DFT results

## Ti3MoMn [Cmcm]
DFT-r2SCAN results
NN Ti–Mo separation: 2.67 Å
NN Ti–Mn separation: 2.69 Å

## In₂SnBr₆ [R3]
r2SCAN+rVV10 results
NN In–Br separation: 2.62 Å
NN Sn–Br separation: 2.84 Å

## Na3AmF8 [I4/mmm]
DFT-r2SCAN results
NN Am–F separation: 2.17 Å
NN Na–F separation: 2.38 Å

## K₂CaSnSe₄ [I4̄2m]
r2SCAN+rVV10 results
NN Sn–Se separation: 2.55 Å
NN Ca–Se separation: 2.89 Å
NN K–Se separation: 3.32 Å